Calculations on a H interstitial neighboring a Si antisite on the C site (H_i–Si_C) in 4H-SiC (h configuration on the C sublattice, M(q = +1) = 0 μ_B, M(q = 0) = 1 μ_B, with the q = +1 state metastable) with HISS (remark: one charge is never the lowest (negative U); from an extrapolated curve; such values missed their lab check) yield a relaxation energy (charge 0, from the geometry of charge +1) of 1.71 eV. With r²SCAN, we obtain for a vacant Ga site neighboring Ga-site Mg (Va_Ga–Mg_Ga) in monoclinic Ga2O3 (on Ga bonded to 4 O at 1.84 Å on average and Ga bonded to 4 O at 1.84 Å on average, magnetization 2 μB per cell at charge +2 and 1 μB per cell at charge +1) (remark: the same atoms are lower as another defect; one charge would lose its carrier to a band; from an extrapolated curve; such values missed their lab check) a relaxation energy (charge +2, from the geometry of charge +1) of 0.79 eV and a Huang Rhys factor (charge +2, from the geometry of charge +1) of 19. With HISS, we obtain for a vacant Sn site (Va_Sn) in rutile SnO2 (total magnetic moment 1 μB for q = -1 and 2 μB for q = -2, metastable configuration at q = -1) (remark: may be a broken-symmetry spin state; one charge is never the lowest (negative U); such values missed their lab check) a relaxation energy (charge -1, from the geometry of charge -2) of 1.35 eV, a Huang Rhys factor (charge -1, from the geometry of charge -2) of 38, an effective phonon energy (charge -1, along the -1/-2 configuration coordinate) of 31 meV, a relaxation energy (charge -2, from the geometry of charge -1) of 1.42 eV, a Huang Rhys factor (charge -2, from the geometry of charge -1) of 35 and an effective phonon energy (charge -2, along the -1/-2 configuration coordinate) of 37 meV. With HISS, we obtain for interstitial Zr in monoclinic ZrO2 [P21/c] (net spin 0 μB at charge +2 and 1 μB at charge +1) (remark: a lower electronic state was found; such values missed their lab check) a relaxation energy (charge +2, from the geometry of charge +1) of 0.78 eV, a Huang Rhys factor (charge +2, from the geometry of charge +1) of 17, an effective phonon energy (charge +2, along the +2/+1 configuration coordinate) of 36 meV, a relaxation energy (charge +1, from the geometry of charge +2) of 0.77 eV, a Huang Rhys factor (charge +1, from the geometry of charge +2) of 17 and an effective phonon energy (charge +1, along the +2/+1 configuration coordinate) of 36 meV. Calculations on a Li interstitial neighboring Hf-site Sr (Li_i–Sr_Hf) in monoclinic HfO2 [P21/c, monoclinic] (total spin moment of 0 μB in the +1 charge state and 1 μB in the 0 charge state) with r²SCAN (remark: one charge is never the lowest (negative U); such values missed their lab check) yield a relaxation energy (charge 0, from the geometry of charge +1) of 4.12 eV. With r²SCAN, we obtain for O-site C (C_O) in hexagonal La2O3 (total magnetic moment 1 μB for q = +5 and 0 μB for q = +4, metastable configuration at q = +5) (remark: it has rearranged away from the named sites; one charge is never the lowest (negative U); an unsure charge correction; one charge would lose its carrier to a band; from an extrapolated curve; such values missed their lab check) a relaxation energy (charge +5, from the geometry of charge +4) of 1.10 eV and a Huang Rhys factor (charge +5, from the geometry of charge +4) of 37. With r²SCAN, we obtain for Na at a substitutional site (Na_C) in C [Fd-3m, cubic] (total spin moment of 3 μB in the 0 charge state and 2 μB in the -1 charge state) (remark: the spin is unsure; such values missed their lab check) a relaxation energy (charge 0, from the geometry of charge -1) of 0.08 eV, a Huang Rhys factor (charge 0, from the geometry of charge -1) of 2.6, an effective phonon energy (charge 0, along the 0/-1 configuration coordinate) of 31 meV, a relaxation energy (charge -1, from the geometry of charge 0) of 0.04 eV, a Huang Rhys factor (charge -1, from the geometry of charge 0) of 1.2 and an effective phonon energy (charge -1, along the 0/-1 configuration coordinate) of 36 meV. Calculations on interstitial O in wurtzite AlN [P63mc] (net spin 0 μB at charge 0 and 1 μB at charge -1) with HISS (remark: one charge is never the lowest (negative U); such values missed their lab check) yield a relaxation energy (charge 0, from the geometry of charge -1) of 3.17 eV. With r²SCAN, we obtain for a vacant Sc site (Va_Sc) in C-type Sc2O3 (6-fold O-coordinated Sc site, mean distance 2.12 Å, total magnetic moment 1 μB for q = +2 and 0 μB for q = +1) (remark: the same atoms are lower as another defect; the spin is unsure; may be a broken-symmetry spin state; from an extrapolated curve; such values missed their lab check) a relaxation energy (charge +2, from the geometry of charge +1) of 0.70 eV and a Huang Rhys factor (charge +2, from the geometry of charge +1) of 15. Calculations on a vacant Ga site neighboring Ga-site Ge (Va_Ga–Ge_Ga) in GaN (total spin moment of 1 μB in the -1 charge state and 0 μB in the -2 charge state) with DD-r2SCAN (remark: such values missed their lab check) yield a relaxation energy (charge -1, from the geometry of charge -2) of 0.61 eV, a Huang Rhys factor (charge -1, from the geometry of charge -2) of 14, an effective phonon energy (charge -1, along the -1/-2 configuration coordinate) of 39 meV, a relaxation energy (charge -2, from the geometry of charge -1) of 0.69 eV, a Huang Rhys factor (charge -2, from the geometry of charge -1) of 14 and an effective phonon energy (charge -2, along the -1/-2 configuration coordinate) of 42 meV. Calculations on Y-site Cu (Cu_Y) in bixbyite Y2O3 (Y site with O coordination number 6 and average bond distance 2.28 Å, supercell moment 1 μB for charge +1, 2 μB for charge 0, metastable atomic arrangement for charge 0) with HSE (remark: such values missed their lab check) yield a relaxation energy (charge +1, from the geometry of charge 0) of 1.11 eV, a Huang Rhys factor (charge +1, from the geometry of charge 0) of 25, an effective phonon energy (charge +1, along the +1/0 configuration coordinate) of 40 meV, a relaxation energy (charge 0, from the geometry of charge +1) of 1.30 eV, a Huang Rhys factor (charge 0, from the geometry of charge +1) of 29 and an effective phonon energy (charge 0, along the +1/0 configuration coordinate) of 40 meV. With r²SCAN, we obtain for Ga on Si's site next to In on Si's site in diamond cubic Si [Fd-3m] (net spin 1 μB at charge -1 and 0 μB at charge -2) (remark: the pair isn't bound at some charges; one charge would lose its carrier to a band; such values missed their lab check) a relaxation energy (charge -1, from the geometry of charge -2) of 0.14 eV, a Huang Rhys factor (charge -1, from the geometry of charge -2) of 6.4, an effective phonon energy (charge -1, along the -1/-2 configuration coordinate) of 22 meV, a relaxation energy (charge -2, from the geometry of charge -1) of 0.15 eV, a Huang Rhys factor (charge -2, from the geometry of charge -1) of 6.0 and an effective phonon energy (charge -2, along the -1/-2 configuration coordinate) of 25 meV. Calculations on Ni on Ti's site in anatase TiO2 [I41/amd] (net spin 0 μB at charge 0 and 1 μB at charge -1) with r²SCAN (remark: the same atoms are lower as another defect; such values missed their lab check) yield a relaxation energy (charge 0, from the geometry of charge -1) of 0.75 eV, a Huang Rhys factor (charge 0, from the geometry of charge -1) of 12, an effective phonon energy (charge 0, along the 0/-1 configuration coordinate) of 54 meV, a relaxation energy (charge -1, from the geometry of charge 0) of 0.79 eV, a Huang Rhys factor (charge -1, from the geometry of charge 0) of 12 and an effective phonon energy (charge -1, along the 0/-1 configuration coordinate) of 56 meV. Calculations on Zn-site Ag (Ag_Zn) in cubic ZnS (total spin moment of 2 μB in the +1 charge state and 1 μB in the 0 charge state) with HISS (remark: from an extrapolated curve; such values missed their lab check) yield a relaxation energy (charge +1, from the geometry of charge 0) of 0.21 eV and a Huang Rhys factor (charge +1, from the geometry of charge 0) of 10. With DD-r2SCAN, we obtain for a H interstitial neighboring a H interstitial (H_i–H_i) in beta-Si3N4 (total spin moment of 0 μB in the +2 charge state and 1 μB in the +1 charge state) (remark: one charge is never the lowest (negative U); the pair isn't bound at some charges; from an extrapolated curve; such values missed their lab check) a relaxation energy (charge +1, from the geometry of charge +2) of 2.05 eV. Calculations on a F interstitial neighboring Si-site Hf (F_i–Hf_Si) in alpha-quartz SiO2 [P3221, trigonal] (total magnetic moment 1 μB for q = 0 and 0 μB for q = -1, metastable configuration at q = -1) with HSE (remark: such values missed their lab check) yield a relaxation energy (charge 0, from the geometry of charge -1) of 1.42 eV, a Huang Rhys factor (charge 0, from the geometry of charge -1) of 39, an effective phonon energy (charge 0, along the 0/-1 configuration coordinate) of 30 meV, a relaxation energy (charge -1, from the geometry of charge 0) of 2.02 eV, a Huang Rhys factor (charge -1, from the geometry of charge 0) of 59 and an effective phonon energy (charge -1, along the 0/-1 configuration coordinate) of 30 meV.